{"compound": "amorphous SiO2 with a free OH density of 1.4 nm⁻²", "system": "etch step (*O)SiF3 + HCl(g) → *OH + SiClF3(g) (HCl breaking the last Si-O back bond; once the site has reacted with 2 HF), Si center with bond distances of 1.56, 1.57 and 1.58 Å to F and 1.59 Å to O before reaction, 1.59 Å bond cleaved, 1.45 nm² simulation cell", "method": "transition-state theory on HSE06-D3(BJ)//r2SCAN+rVV10", "remark": "r2SCAN+rVV10 missed its lab check on barriers; one patch of a glass that a learned potential made; one site of one small amorphous model; the surface is metastable, as it has a lower form", "log₁₀ of the barrier-crossing rate (s⁻¹ per free site) from the gas phase at 25 °C and 1 Torr": -15.9, "log₁₀ of the barrier-crossing rate (s⁻¹ per free site) from the gas phase at 250 °C and 1 Torr": -8.3, "log₁₀ of the barrier-crossing rate (s⁻¹ per free site) from the gas phase at 600 °C and 1 Torr": -4.1, "log10 of the rate constant in s⁻¹ for passage from the adsorbed state through the TS at 25 °C": -10.0, "log10 of the rate constant in s⁻¹ for passage from the adsorbed state through the TS at 250 °C": -1.0}